PBE+D3(BJ) predicts that a two-dimensional crystal of MoSeTe (space group Pm) (1-layer) has a mean distance to the nearest neighbour of 2.590 Å, a height between the outermost atoms of 3.768 Å, a lattice constant a of 3.384 Å and a lattice constant b of 5.839 Å. r2SCAN meta-GGA predicts that Cu substituting for Co in TiCoNiSi6 (space group P3m1) (1 in 4) has a substitution energy of 2.0 eV. GGA-PBEsol predicts that ordered Ta0.5Nb0.5P (space group Pc) has a formation energy of -1.1 eV per atom. PET-OMat-S (machine-learned potential) predicts that the (10-10) surface of TiTaAlC (space group P-3m1) (13.3 Å film) has a surface energy of 2.7 J/m². r2SCAN meta-GGA predicts that V_F^× (site 3 of 4) in LuSc2F9 (space group Cmmm) (supercell of 24 atoms) has a net spin moment of the cell of 1 μB and a largest spin moment on one atom of 0.127 μB. SevenNet-0 (machine-learned potential) predicts that ordered W0.5Mo0.5Ge0.5Si1.5 (space group Cm) has a formation energy of -0.4 eV per atom. GGA-PBEsol gives Cd_In in InAl2P2As (space group P3m1) (11.1% Cd-doped) a computed widest gap near the Fermi level of 0.574 eV and a computed gap between filled and empty levels of 0.000 eV. GGA-PBE predicts that the (100) surface plane of CaZn2Si2 (space group Imm2) (4.1 Å slab) has a surface energy of 0.8 J/m². r2SCAN meta-GGA gives ordered In0.75Ga0.25Se (space group I-42m) a volume of 27 Å³ per atom. GGA-PBE gives Hf substituting for Mo in WMoCuAl5 (space group P4/mmm) (1 in 4) a lattice constant a of 3.798 Å, a lattice constant c of 8.359 Å, a mean distance from the doped site to its 12 nearest neighbours of 2.855 Å and a change in volume per atom of 1.881 %. GGA-PBE gives K2TeO3 (space group P-3) a mean electron effective mass of 1.17 electron masses. GGA-PBE predicts that InAl6P7 (space group Cm) has a computed widest gap near the Fermi level of 1.081 eV and a computed gap between filled and empty levels of 1.081 eV.